Calculated properties

When SiCl4 adsorbed on clean cubic TaN(100) (distorted) (non-dissociative adsorption, θ = 0.65 nm⁻²) is calculated with r2SCAN+rVV10 (remark: partly dissociated, with a bond stretched by over 18%; the thin slab distorts; the surface is metastable, as it has a lower form; at best metastable, as a reacted form is lower in r2SCAN+rVV10), the shortest bond from adsorbate Si to surface Ta is 2.80 Å, the shortest bond from adsorbate Cl to surface Ta is 2.50 Å and the largest change in Si-Cl bond length on adsorption is 0.475 Å.

We ran rev-vdW-DF2 on surface-bound SiH2Br2 on silicon-terminated TaSi2(10-12) (remark: some starts fell apart, so it may be short-lived) and found that its shortest bond from adsorbate Si to surface Ta is 2.65 Å, its shortest bond from adsorbate Si to surface Si is 2.67 Å, its shortest bond from adsorbate H to surface Ta is 1.90 Å, its longest Br-Si bond length within the adsorbate is 2.31 Å and its longest Si-H bond length within the adsorbate is 1.73 Å.